Calculated properties

1. Pd4Se in P-421c, (001) surface, 8.5 Å film: GGA-PBE electron work function 4.75 eV
2. MoTe₂, atomically thin sheet: revPBE electron work function 4.36 eV
3. CrB-type SrSi (100) in Cmcm, No. 63, 4.8 Å thick film: PBE+D3(BJ) electron work function 2.60 eV
4. hcp Cu (101̄1) in P6₃/mmc, No. 194, 5.9 Å thick film: PBEsol+D3(BJ) electron work function 4.76 eV [experiment: Cu (Fm-3m): work function = 4.7 eV (photoelectric)]
5. Nb2CS2, sheet: LDA electron work function 5.69 eV
6. PtPdSi₂ (010) in Pmc2₁, No. 26, 6.0 Å thick film: GGA-PBEsol electron work function 4.93 eV
7. Tl₂PbSnTe₄ (100) in C2/m, No. 12, 22.2 Å thick film: LDA electron work function 4.43 eV
8. Co₄Pd₃ (100) in C2/m, No. 12, 15.6 Å thick film: optB86b-vdW electron work function 4.90 eV
9. Cs2TiPCl in P-6m2, (11-20) surface, 8.5 Å film: GGA-PBEsol electron work function 1.97 eV
10. YP in Fm-3m, (001) surface, 8.4 Å film: rev-vdW-DF2 electron work function 4.09 eV
11. SnMoS₄, Ta substituting for Mo in a sheet, 25% Ta substitution: GGA-PBEsol electron work function 5.98 eV
12. ZrTe2 in P-3m1, sheet, 1 layer: optB88-vdW electron work function 5.06 eV
13. TaSnSe₄ in P2/m, No. 10, atomically thin sheet, 2 monolayers: optB88-vdW electron work function 5.73 eV
14. Bi, (0001)-oriented slab, around 8 angstroms thick, outermost bismuth swapped out for tin: GGA-PBE electron work function 4.33 eV
15. Nb₂C, (101̄0)-oriented slab, around 8 angstroms thick, outermost niobium swapped out for titanium: GGA-PBE electron work function 3.11 eV
16. marcasite-type RuAs2 in Pnnm, (100) surface, 13.7 Å film: r²SCAN electron work function 4.90 eV
17. CoPd₂Ni₃ (010) in Amm2, No. 38, 7.5 Å thick film: WC electron work function 4.73 eV
18. Nb4As3P in Cm, (010) surface, 5.1 Å film: WC electron work function 4.45 eV
19. L10 PdZn (101), 8.9 Å thick film: GGA-PBE electron work function 4.65 eV
20. RuCuAl₄ (112̄0) in R3̄m, No. 166, 6.2 Å thick film: r²SCAN electron work function 4.39 eV
21. Ru₂CuAl (100) in Pmn2₁, No. 31, 4.3 Å thick film: PW91 electron work function 4.77 eV
22. MoSTe in P63mc, sheet, 3 layers: PBE+D3(BJ) electron work function 3.29 eV
23. AlN, neutral Al vacancy in a sheet, 32-atom simulation cell: optB88-vdW electron work function 5.25 eV
24. rock-salt ScS (110) in Fm3̄m, No. 225, 3.6 Å thick film: r2SCAN+rVV10 electron work function 3.04 eV